First-principles data

compound, case, functional, remark, result
"otherwise chlorine-covered, 2×1-reconstructed (001) surface of silicon", "reaction SiH3CH3(g) → SiH3* + CH3* (dissociative adsorption) at the two atoms of one dimer (bare Si and bare Si), lateral cell size 2.36 nm²", transition-state theory on r²SCAN+rVV10, this method missed its lab check on barriers; a higher saddle may lie on the way, log10 of the rate constant (s⁻¹) for reaction from the adsorbed state at 800 °C 6.1; log10 of the rate constant (s⁻¹) for reaction from the adsorbed state at 1000 °C 7.1
(111)-oriented CaF2 surface, "ligand transfer F* + AlCl(CH3)2 → Cl* + AlF(CH3)2, which hands Cl to a top Ca atom (originally bonded to 7 F), A = 1.52 nm² per surface cell", transition-state theory on HSE06-D3(BJ)//r²SCAN+rVV10, r2SCAN+rVV10 missed its lab check on barriers; a higher saddle may lie on the way; a lower path may exist; the products lie above the transition state, log10 of the rate constant (s⁻¹) from the adsorbed state at 150 °C 1.5; log10 of the rate constant (s⁻¹) from the adsorbed state at 250 °C 3.6; log10 of the rate constant (s⁻¹) from the adsorbed state at 350 °C 5.1
H-covered Si(001)-(2×1) whose reaction site has one As atom directly underneath, "reaction H* + H* → H2(g) (recombinative desorption) at neighbouring atoms of two dimers in one row (Si-H and Si-H), lateral cell area of 2.36 nm²", transition-state theory on HSE06-D3(BJ)//r²SCAN+rVV10, r2SCAN+rVV10 missed its lab check on barriers; its electronic state is in doubt, "log₁₀ of the first-order rate constant for barrier crossing at 400 °C, in s⁻¹ 1.8; log₁₀ of the first-order rate constant for barrier crossing at 600 °C, in s⁻¹ 4.5; log₁₀ of the first-order rate constant for barrier crossing at 800 °C, in s⁻¹ 6.2; log₁₀ of the first-order rate constant for barrier crossing at 1000 °C, in s⁻¹ 7.3"
H-terminated Ge(111) except at the reaction site, "reaction CH3* + H* → CH4(g) (recombinative desorption) at two neighbouring top atoms (Ge-CH3 and Ge-H), lateral cell area of 1.25 nm²", transition-state theory on r²SCAN+rVV10, this method missed its lab check on barriers, "log₁₀ of the first-order rate constant for barrier crossing at 300 °C, in s⁻¹ -9.1; log₁₀ of the first-order rate constant for barrier crossing at 400 °C, in s⁻¹ -5.7; log₁₀ of the first-order rate constant for barrier crossing at 500 °C, in s⁻¹ -3.3"
clean Si(001)-2×1 having a lone tin atom in the subsurface position just under the site, "reaction PH3(g) → PH2* + H* (dissociative adsorption) at the two atoms of one dimer (bare Si and bare Si), lateral cell area of 2.36 nm²", transition-state theory on rev-vdW-DF2//r²SCAN+rVV10, r2SCAN+rVV10 missed its lab check on barriers; the adsorbed state is at another site, log10 of the rate constant in s⁻¹ from the adsorbed state at 400 °C 7.4; log10 of the rate constant in s⁻¹ from the adsorbed state at 600 °C 8.5; log10 of the rate constant in s⁻¹ from the adsorbed state at 800 °C 9.3; log10 of the rate constant in s⁻¹ from the adsorbed state at 1000 °C 9.8
low-cristobalite SiO2(101) with 4.9 single silanol groups per square nanometre, "reaction O-Hf(NEt2)3* → O-HfH(NEt2)2* + EtN=CHMe (β-hydride elimination; following O-H* + Hf(NEt2)4 → O-Hf(NEt2)3* + HNEt2; the grafted Hf is bonded to one O and one OH of the surface), lateral cell area of 1.63 nm²", transition-state theory on rev-vdW-DF2//r²SCAN+rVV10, not checked against measurements; the products lie above the transition state, "log₁₀ of the first-order rate constant for barrier crossing at 100 °C, in s⁻¹ -9.5; log₁₀ of the first-order rate constant for barrier crossing at 200 °C, in s⁻¹ -4.8; log₁₀ of the first-order rate constant for barrier crossing at 300 °C, in s⁻¹ -1.7; log₁₀ of the first-order rate constant for barrier crossing at 400 °C, in s⁻¹ 0.4"
otherwise hydrogen-terminated Si(001) 2x1 surface, "reaction SiH2Cl2(g) → SiH2Cl* + Cl* (dissociative adsorption) at the two atoms of one dimer (bare Ge and bare Ge), lateral cell area of 2.36 nm²", transition-state theory on rev-vdW-DF2//r²SCAN+rVV10, r2SCAN+rVV10 missed its lab check on barriers, log10 of the rate constant in s⁻¹ from the adsorbed state at 800 °C 10.1; log10 of the rate constant in s⁻¹ from the adsorbed state at 1000 °C 10.3
bare Ge(001)-2×1 surface, "reaction As (second layer) + Ge (top layer) → As (top layer) + Ge (second layer) (direct exchange between the top two layers; the two bonded atoms swap places directly, with no adatom or vacancy to help), lateral cell area of 2.56 nm²", transition-state theory on RPBE//r²SCAN+rVV10, not checked against measurements, "log₁₀ of the first-order rate constant for barrier crossing at 300 °C, in s⁻¹ 4.3; log₁₀ of the first-order rate constant for barrier crossing at 400 °C, in s⁻¹ 5.6; log₁₀ of the first-order rate constant for barrier crossing at 500 °C, in s⁻¹ 6.6"
clean anatase TiO2(101) surface, "reaction Hf(NMe2)3* → Hf(NMe2)2* + NMe2* (further dissociation; following Hf(NMe2)4 → Hf(NMe2)3* + NMe2*; the grafted Hf is bonded to three O of the surface), lateral cell area of 1.16 nm²", transition-state theory on RPBE//r²SCAN+rVV10, not checked against measurements, "log₁₀ of the first-order rate constant for barrier crossing at 100 °C, in s⁻¹ -16.1; log₁₀ of the first-order rate constant for barrier crossing at 200 °C, in s⁻¹ -10.0; log₁₀ of the first-order rate constant for barrier crossing at 300 °C, in s⁻¹ -6.0; log₁₀ of the first-order rate constant for barrier crossing at 400 °C, in s⁻¹ -3.2"
amorphous Si3N4 with 4.3 F and 4.3 NH per nm², "etch step (*N)3SiF + HF(g) + H2O(g) → (*N)2SiF2 + *NH + H2O(g) (HF breaking the Si-N back bond, with H2O as the proton's relay), at the Si that starts bonded to F at 1.58, N at 1.73, N at 1.77 and N at 1.80 Å, whose 1.77 Å bond breaks, 1.16 nm² cell", transition-state theory on r²SCAN+rVV10, "this method missed its lab check on barriers; its edge-sharing tetrahedra may be unusually reactive; one patch of a glass that a learned potential made; one site of one small amorphous model; the surface is metastable, as it has a lower form", log10 of the rate constant in s⁻¹ for reaction from the adsorbed state at 25 °C -6.8; log10 of the rate constant in s⁻¹ for reaction from the adsorbed state at 250 °C 0.9; log10 of the rate constant in s⁻¹ for reaction from the adsorbed state at 600 °C 5.1
(100)-oriented HfF4 surface, "ligand transfer F* + AlCl(CH3)2 → Cl* + AlF(CH3)2, which hands Cl to a top Hf atom (originally bonded to 6 F), A = 1.52 nm² per surface cell", transition-state theory on RPBE//r²SCAN+rVV10, r2SCAN+rVV10 missed its lab check on barriers; a higher saddle may lie on the way; a lower path may exist; the products lie above the transition state, log10 of the rate constant (s⁻¹) from the adsorbed state at 150 °C 10.6; log10 of the rate constant (s⁻¹) from the adsorbed state at 250 °C 11.0; log10 of the rate constant (s⁻¹) from the adsorbed state at 350 °C 11.2
"H/GaN(0001), with the reaction site excluded from the H coverage", "reaction CH3* + H* → CH4(g) (recombinative desorption) at two neighbouring top atoms (Al-CH3 and Ga-H), 3/4 ML H, 1.05 nm² supercell", transition-state theory on rev-vdW-DF2//r²SCAN+rVV10, r2SCAN+rVV10 missed its lab check on barriers, "log₁₀ of the first-order rate constant for barrier crossing at 700 °C, in s⁻¹ 2.7; log₁₀ of the first-order rate constant for barrier crossing at 900 °C, in s⁻¹ 4.5; log₁₀ of the first-order rate constant for barrier crossing at 1100 °C, in s⁻¹ 5.7"
amorphous InGaZnO4 with 6.9 OH per nm², "reaction O-H* + HfCl4 → O-HfCl3* + HCl (first ligand exchange), 1.16 nm² cell", transition-state theory on rev-vdW-DF2//r²SCAN+rVV10, r2SCAN+rVV10 missed its lab check on barriers; a more strongly bound state lies off this path; one patch of a glass that a learned potential made; the products lie above the transition state, log10 of the rate constant in s⁻¹ from the adsorbed state at 100 °C 1.1; log10 of the rate constant in s⁻¹ from the adsorbed state at 200 °C 3.6; log10 of the rate constant in s⁻¹ from the adsorbed state at 300 °C 5.2; log10 of the rate constant in s⁻¹ from the adsorbed state at 400 °C 6.3
Ir(111) with 3.9×10¹⁴ Cl/cm² on its terrace, "etch step *IrCl2 + *Cl → IrCl3(g) (the Ir is an adatom, and takes Cl from the terrace), A = 1.02 nm² per surface cell", transition-state theory on RPBE//r²SCAN+rVV10, not checked against measurements; the products lie above the transition state, log10 of the barrier-crossing rate constant in s⁻¹ at 25 °C 1.4; log10 of the barrier-crossing rate constant in s⁻¹ at 250 °C 6.0; log10 of the barrier-crossing rate constant in s⁻¹ at 600 °C 8.4
"H/GaN(0001), with the reaction site excluded from the H coverage", "reaction NH2* + H* → NH3(g) (recombinative desorption) at two neighbouring top atoms (B-NH2 and Ga-H), 3/4 ML H, 1.05 nm² supercell", transition-state theory on r²SCAN+rVV10, this method missed its lab check on barriers; the products lie above the transition state; the reference surface relaxed to a lower form, "log₁₀ of the first-order rate constant for barrier crossing at 700 °C, in s⁻¹ 5.7; log₁₀ of the first-order rate constant for barrier crossing at 900 °C, in s⁻¹ 6.9; log₁₀ of the first-order rate constant for barrier crossing at 1100 °C, in s⁻¹ 7.8"
AlN(10-10) with full NH2 coverage of the surface Al sites and full H coverage of the surface N sites (one per site), "reaction N-AlMe2* + NH3 → N-AlMe(NH2)* + CH4 (co-reactant's ligand exchange; following N-H* + AlMe3 → N-AlMe2* + CH4; the grafted Al is bonded to one N and one NH2 of the surface), lateral cell area of 0.93 nm²", transition-state theory on ωB97M-V//r²SCAN+rVV10, r2SCAN+rVV10 missed its lab check on barriers; a higher saddle may lie on the way, log10 of the rate constant in s⁻¹ from the adsorbed state at 300 °C -2.1; log10 of the rate constant in s⁻¹ from the adsorbed state at 400 °C 0.1